DFT results

V5Al2C3 in R-3m by DFT (r2SCAN) (remark: metallic, and in good metals electrons carry most of the heat) -> B/G ratio 1.32, longitudinal wave velocity 8.89 km/s, S-wave velocity VS 5.46 km/s, Debye-averaged speed of sound 6.02 km/s, TD 800 K, theoretical minimum κL 2.2 W/(m K)
Mn5Co4Ru in P4/mmm by DFT (r2SCAN) (remark: metallic, and in good metals electrons carry most of the heat) -> B/G ratio 1.78, longitudinal wave velocity 6.40 km/s, S-wave velocity VS 3.63 km/s, Debye-averaged speed of sound 4.03 km/s, TD 526 K, theoretical minimum κL 1.5 W/(m K)
La3Pt7Au2 in R-3m by DFT (r2SCAN) (remark: metallic, and in good metals electrons carry most of the heat) -> B/G ratio 3.16, longitudinal wave velocity 3.84 km/s, S-wave velocity VS 1.81 km/s, Debye-averaged speed of sound 2.04 km/s, TD 224 K, theoretical minimum κL 0.57 W/(m K)
TiAgIn2 in P4/mmm by DFT (r2SCAN) (remark: metallic, and in good metals electrons carry most of the heat) -> B/G ratio 2.32, longitudinal wave velocity 4.17 km/s, S-wave velocity VS 2.18 km/s, Debye-averaged speed of sound 2.44 km/s, TD 270 K, theoretical minimum κL 0.66 W/(m K)
LaNi3Ge2 in P63/mmc by DFT (r2SCAN) (remark: metallic, and in good metals electrons carry most of the heat) -> B/G ratio 3.20, longitudinal wave velocity 4.76 km/s, S-wave velocity VS 2.24 km/s, Debye-averaged speed of sound 2.52 km/s, TD 296 K, theoretical minimum κL 0.80 W/(m K)
Mn2CrS6 in C2/m by r²SCAN+rVV10 (remark: metallic, and in good metals electrons carry most of the heat) -> B/G ratio 2.36, longitudinal wave velocity 4.31 km/s, S-wave velocity VS 2.24 km/s, Debye-averaged speed of sound 2.51 km/s, TD 284 K, theoretical minimum κL 0.71 W/(m K)
La6PtZn5 in Cmmm by DFT (r2SCAN) (remark: metallic, and in good metals electrons carry most of the heat) -> B/G ratio 2.34, longitudinal wave velocity 3.49 km/s, S-wave velocity VS 1.82 km/s, Debye-averaged speed of sound 2.04 km/s, TD 205 K, theoretical minimum κL 0.45 W/(m K)
SmNiSi3 in Cmmm by DFT (r2SCAN) (remark: metallic, and in good metals electrons carry most of the heat) -> B/G ratio 1.35, longitudinal wave velocity 6.54 km/s, S-wave velocity VS 4.00 km/s, Debye-averaged speed of sound 4.41 km/s, TD 513 K, theoretical minimum κL 1.2 W/(m K)
K2AgBi in Cmcm by r²SCAN+rVV10 -> B/G ratio 2.03, longitudinal wave velocity 2.59 km/s, S-wave velocity VS 1.41 km/s, Debye-averaged speed of sound 1.57 km/s, TD 143 K, theoretical minimum κL 0.28 W/(m K)
Sc2FeGeSi in C2/m by DFT (r2SCAN) (remark: metallic, and in good metals electrons carry most of the heat) -> B/G ratio 1.45, longitudinal wave velocity 6.48 km/s, S-wave velocity VS 3.88 km/s, Debye-averaged speed of sound 4.30 km/s, TD 499 K, theoretical minimum κL 1.2 W/(m K)
YSc3O in P21/c by DFT (r2SCAN) (remark: metallic, and in good metals electrons carry most of the heat) -> B/G ratio 1.57, longitudinal wave velocity 5.71 km/s, S-wave velocity VS 3.35 km/s, Debye-averaged speed of sound 3.71 km/s, TD 403 K, theoretical minimum κL 0.92 W/(m K)
YPdGa2Al in I-4m2 by DFT (r2SCAN) (remark: metallic, and in good metals electrons carry most of the heat) -> B/G ratio 2.17, longitudinal wave velocity 5.07 km/s, S-wave velocity VS 2.71 km/s, Debye-averaged speed of sound 3.03 km/s, TD 343 K, theoretical minimum κL 0.85 W/(m K)
BaGeF6 in R-3 by DFT (r2SCAN) -> B/G ratio 1.61, longitudinal wave velocity 4.07 km/s, S-wave velocity VS 2.37 km/s, Debye-averaged speed of sound 2.63 km/s, TD 328 K, theoretical minimum κL 0.86 W/(m K)
MnTiV2O6 in P1 by r²SCAN+U -> B/G ratio 2.82, longitudinal wave velocity 7.85 km/s, S-wave velocity VS 3.85 km/s, Debye-averaged speed of sound 4.33 km/s, TD 588 K, theoretical minimum κL 1.8 W/(m K)
La4PTe3 in I4/mmm by r²SCAN+rVV10 (remark: metallic, and in good metals electrons carry most of the heat) -> B/G ratio 2.00, longitudinal wave velocity 4.11 km/s, S-wave velocity VS 2.25 km/s, Debye-averaged speed of sound 2.51 km/s, TD 234 K, theoretical minimum κL 0.47 W/(m K)
HfSbS in C2/m by DFT (r2SCAN) (remark: metallic, and in good metals electrons carry most of the heat) -> B/G ratio 1.87, longitudinal wave velocity 3.01 km/s, S-wave velocity VS 1.68 km/s, Debye-averaged speed of sound 1.87 km/s, TD 195 K, theoretical minimum κL 0.43 W/(m K)